Calculated properties

At the r²SCAN level, an In atom (bonded to 5 O; 3.02 Å from the defect) at interstitial H (charge -1; as H on metal; nearest metals Ga at 1.7 Å, In at 2.1 Å, In at 2.4 Å, Zn at 2.8 Å and In at 3.0 Å) in amorphous 1:2:1 indium-gallium-zinc oxide (remark: not checked against measurements; a learned potential made the glass; usually not the lowest form at this charge; includes a lasting rearrangement of the glass; without the cell's charged background, about 0.2 eV higher per unit of positive charge; with the core hole its sign may differ) shows an In 1s binding energy shift in the initial-state approximation, relative to the In mean in the pristine film of 0.21 eV and an initial-state ΔBE(In 1s) vs. the same atom without the defect of -0.08 eV.

According to r²SCAN, a vacancy of O next to a vacancy of Zn in InGaZnO4 (space group P2/m) (with its cations ordered, on the O site with 2 Ga + 2 Zn neighbours at a mean 1.99 Å, net spin 1 μB at charge +1 and 0 μB at charge 0) (remark: one charge is never the lowest (negative U); such barriers missed their lab check, and real ones can be far lower) has a classical electron-capture energy barrier from the crossing of the configuration-coordinate curves, initial charge +1 of 0.96 eV.

At the HSE06-D3(BJ)//r²SCAN+rVV10 level, the reaction C3H8(g) → CH(CH3)2* + H* (dissociative adsorption; CH(CH3)2 goes to the Ga atom and H to the N atom) at two bonded surface atoms (bare Ga and bare N) on clean GaN(10-10) (1.32 nm² cell) (remark: r2SCAN+rVV10 missed its lab check on barriers) shows a transition-state energy relative to the adsorbed state of 1.17 eV, a TS energy vs. separated reactants of 0.59 eV, a ΔE‡_rev of 2.46 eV and an overall energy barrier (largest rise from any state to a later one) of 1.17 eV.

According to r²SCAN, germanium (space group Fd-3m) substitutionally doped with tellurium to 6.8×10²⁰ atoms/cm³ (1.56 atomic percent) (periodically repeated neutral dopants, lattice constants fixed at the undoped r2SCAN values, no SOC, L-point conduction band edge) (remark: the same calculation in HSE06 missed its lab check) has a band-filling shift of the absorption edge for as many electrons in the rigid bands of the dopant-free host of 0.639 eV, an electron optical mass (pristine host, rigid-band model, same carrier concentration) of 0.202 mₑ and an unscreened plasmon energy of the undoped host at matched electron density in the rigid-band approximation (RBA) of 3.05 eV.

At the PBEsol on r²SCAN geometries level, Y dissolved interstitially in a-SiCN:H with 39% H (net charge +3, Fermi energy at midgap, cell average over ground-state sites) (remark: not checked against measurements; the glass is a bond-switching model; the glass settled further in some cells) shows an E$_{sol}$ vs. bulk Y of 2.46 eV and a solution energy relative to an isolated Y atom of -2.16 eV.

At the rev-vdW-DF2 level, HI adsorbed on the Ni/Si-terminated NiSi(111) surface (remark: this method missed its lab check; some starts fell apart, so it may be short-lived) shows an energy of adsorption (negative = exothermic) of -0.39 eV.

According to ωB97M-V//ωB97X-D3(BJ), gaseous SiMe(SH) (name: methyl(sulfanyl)silicon) (remark: not checked against measurements) has a VIE of 8.64 eV, a first adiabatic ionization energy of 8.23 eV, an EA (vertical) of 0.21 eV, an adiabatic electron affinity EA_ad of 0.45 eV and an E(neutral) − E(anion) at the anion's equilibrium geometry of 0.55 eV.

At the r²SCAN level, the Rh-rich antiphase boundary on (1 0 0) with displacement vector 1/2[1 -1 1] in CsCl-type RhAl (remark: not checked against measurements) shows an areal energy of the APB, μ_Al equal to the energy per atom of elemental Al of 4.501 J/m2.

According to ωB97M-V//ωB97X-D3(BJ), gaseous NbOCl2 (name: dichlorooxoniobium) has a Nb 4d character of the orbital vacated on vertical ionization of 70 %, a Nb 5s character of the orbital vacated on vertical ionization of 17 %, a Cl 3p character of the orbital vacated on vertical ionization of 5 %, a proportion of the orbital losing an electron on vertical ionization that is not described by the free atoms' occupied shells of 5 % and a √⟨r²⟩ of the orbital emptied upon vertical ionization of 1.4 angstrom.

According to PBE0-D3(BJ) on r²SCAN+rVV10 geometries, the reaction Si-O + H2O → Si-OH + H-O of one molecule with one Si-O bond in amorphous Y2Si2O7 (at one 1.64 Å bond picked as typical, with the attacked Si bonded to 4 O, and the leaving O to 1 Si and 2 Y at angles of 97° and 124° to the bond) (remark: barely checked against measurements; a learned potential made the glass; other bonds change too; probably about 0.2 eV too low, to judge by coupled cluster on molecules; the search is unsure in glasses with a metal; the highest of 2 saddles; a higher saddle may lie on the way) has a transition state energy E$_{TS}$ (referenced to the free gas and pristine glass) of 1.59 eV.

According to r²SCAN+rVV10//rev-vdW-DF2, NH* + O* → OH* + N* on the silicon-terminated (110) surface of Mo$_5$Si$_3$ (remark: not checked against measurements) has an energy change of the surface reaction, each species adsorbed on its own of 0.99 eV.

At the HSE level, a phosphorus interstitial in ordered Hf$_{0.5}$Zr$_{0.5}$O$_2$ (space group P$\bar{1}$) (ordered alloy, chemical potentials referenced to the elemental phases) (remark: a lower state may be missing; an unsure finite-size correction; not checked against measurements) shows a formation energy (charge +5, Fermi level at VBM) of -10.26 eV.

According to HSE06 on r²SCAN geometries, an O atom (bonded to 3 Ga at 1.89 to 2.03 Å) in gallium zinc oxide (amorphous, 1 Ga per 1 Zn) (sample 1, generated by quenching, no defect introduced) (remark: such values missed their lab check; a learned potential made the glass) has a ¹⁷O quadrupolar coupling constant C_Q of 6.29 MHz.

At the optB88-vdW//rev-vdW-DF2 level, the CHCHCHC* ⟶ CHCHCH* + C* dissociation on the Si-terminated (111) facet of TiSi$_2$ (C54 phase) (remark: not checked against measurements; the surface itself rearranges) shows an energy change of the surface reaction, each species adsorbed on its own of -0.19 eV.

According to r²SCAN+rVV10, polar orthorhombic (Pca21) HfO2 with Ba on 3.12% of the cation sites and Nb on 6.25% of the cation sites (stress-free, one quasi-random Hf29Nb2BaO64 cell) (remark: not checked against measurements) has a calculated band gap E$_g$ (counting any defect levels) of 3.17 eV.

According to PW6B95-D3(BJ)//ωB97X-D3(BJ), the reactant complex of the gas-phase reaction Si(CH3)3(N(CH3)2) + Si(OH)(OSiH3)3 → Si(OH)(CH3)3 + Si(OSiH3)3(N(CH3)2) (singlet; second reactant: a molecular model of a lone silanol; surface modeled: silica) (remark: not checked against measurements) has a 298 K enthalpy referenced to the isolated reactants of -49.7 kJ mol⁻¹.